Simulation summary

We ran r2SCAN ΔSCF on a Pt(Ga) center in β-Ga2O3 [#12] (charge -1, on the Ga site with 6 O at 1.94 to 2.07 Å, atom: O with 2 Ga at 1.79 to 1.86 Å, 2.7 Å from the defect) (remark: such values missed their lab check) and found that its ΔEB(O 1s) relative to the same site in the perfect lattice is -1.73 eV, its O 1s core-level binding energy shift relative to the average over O sites in the perfect crystal is -1.96 eV, its initial-state contribution to the O 1s core-level shift relative to the same site in the perfect crystal is -1.46 eV and its final-state contribution to the O 1s core-level shift relative to the same site in the perfect crystal is -0.27 eV.